Simulation summary

zircon-type VEuO4 by DFT (r2SCAN) => net moment 1.00 μB per atom
cadmium zinc selenide Cd2ZnSe3 (Imm2, orthorhombic), electrons by r²SCAN+SOC => Seebeck coefficient at 300 K (doping 1e+18 per cm³) -213 μV/K, Seebeck coefficient at 300 K (doping 1e+19 per cm³) -71 μV/K